{"compound": "Pt3Ag2Au4", "space_group": "Cm", "method": "DFT (r2SCAN)", "magnetic moment [μB/atom]": 0.00}
{"compound": "TiWTc2", "space_group": "Fm-3m", "method": "DFT (r2SCAN)", "magnetic moment [μB/atom]": 0.00}
{"compound": "La2NTe", "space_group": "P4/nmm", "method": "DFT (r2SCAN)", "magnetic moment [μB/atom]": 0.00}
{"compound": "Ba3H2Si2O6", "space_group": "R-3m", "method": "r²SCAN+rVV10", "magnetic moment [μB/atom]": 0.00}